Calculations on SnInNaS4 (space group P2/m) with DFT-PBE yield a net magnetic moment of 0.00 μB per atom.
Calculations on LiBi2SbO6 (space group P2/c) with hybrid DFT (HSE06) yield a net magnetic moment of 0.00 μB per atom.
With r²SCAN+U, we obtain for CrMn2O4 (space group Imma) a net magnetic moment of 0.00 μB per atom. Measurements on CrMn2O4 (spinel) find a saturation moment per atom of 0.154 μB.
With DFT (r2SCAN), we obtain for Ta2BiLuO8 (space group P2) a net magnetic moment of 0.00 μB per atom.
Calculations on AlF3 (space group C2/c) with hybrid DFT (HSE06) yield a net magnetic moment of 0.00 μB per atom.
Calculations on BaB2Se6 (space group Cmce) with DFT (r2SCAN) yield a net magnetic moment of 0.00 μB per atom.
With r²SCAN+rVV10, we obtain for PtP2H2 (space group Fd-3m) a net magnetic moment of 0.00 μB per atom.
With r²SCAN+rVV10, we obtain for RuZr5Sb3 (space group P63/mcm) a net magnetic moment of 0.00 μB per atom.
With r²SCANh, we obtain for LuHf2TaO8 (space group P1) a net magnetic moment of 0.00 μB per atom.
With DFT (r2SCAN), we obtain for GdHg6Sn (space group Fm-3m) a net magnetic moment of 0.97 μB per atom.
With DFT (r2SCAN), we obtain for InV2N (space group P63/mmc) a net magnetic moment of 0.00 μB per atom.
With r²SCAN+rVV10, we obtain for C3H3N3Cl4 (space group C2) a net magnetic moment of 0.00 μB per atom.
With r²SCAN+rVV10, we obtain for WCs2I6 (space group I4/mmm) (remark: the magnetic order is undecided) a net magnetic moment of 0.00 μB per atom.
With r²SCAN+D4, we obtain for BiLa2I5 (space group C2/m) a net magnetic moment of 0.00 μB per atom.
Calculations on Os2MnZr3 (space group P4/mmm) with DFT (r2SCAN) (remark: the magnetic order is undecided) yield a net magnetic moment of 0.36 μB per atom.
With r²SCAN+U, we obtain for ZnFe2As2O10H2 (space group P21/c) a net magnetic moment of 0.00 μB per atom.
Calculations on Be3Li2GeN4 (space group R3m) with DFT (r2SCAN) yield a net magnetic moment of 0.00 μB per atom.
Calculations on CsMoF4 (space group C2) with DFT (r2SCAN) yield a net magnetic moment of 0.00 μB per atom.
With DFT-PBE, we obtain for In3CuSc4 (space group Im-3m) a net magnetic moment of 0.00 μB per atom.
With r²SCAN+U, we obtain for MnAgF3 (space group R-3) (remark: the magnetic order is undecided) a net magnetic moment of 1.00 μB per atom.
With DFT-PBE, we obtain for Ba2Sn (space group Pnma) a net magnetic moment of 0.00 μB per atom.
With r²SCAN+rVV10, we obtain for PtS2O7 (space group Pnc2) a net magnetic moment of 0.00 μB per atom.
With DFT-PBE, we obtain for CrKCs2Cl5 (space group I4/mcm) a net magnetic moment of 0.00 μB per atom.
Calculations on AlGe2As3 (space group R3m) with DFT (r2SCAN) yield a net magnetic moment of 0.00 μB per atom.
With DFT (r2SCAN), we obtain for KNiAu3C6N6 (space group P312) (remark: the magnetic order is undecided) a net magnetic moment of 0.12 μB per atom.
With DFT (r2SCAN), we obtain for UPtAs (space group P63mc) a net magnetic moment of 0.99 μB per atom.
Calculations on LaAuSeS (space group Pbcm) with r²SCAN+rVV10 yield a net magnetic moment of 0.00 μB per atom.
With DFT (r2SCAN), we obtain for Fe2HfSi2 (space group I4/mmm) a net magnetic moment of 0.00 μB per atom.
Calculations on CuPt-ordered In2AsP (space group R3m) with r²SCAN+rVV10 yield a net magnetic moment of 0.00 μB per atom.
Calculations on IrVB (space group Pnma) with DFT (r2SCAN) yield a net magnetic moment of 0.00 μB per atom.
With DFT (r2SCAN), we obtain for Os2Rb2O9 (space group R-3m) a net magnetic moment of 0.00 μB per atom.
With r²SCAN+rVV10, we obtain for NpGeTe (space group I4/mmm) a net magnetic moment of 0.00 μB per atom.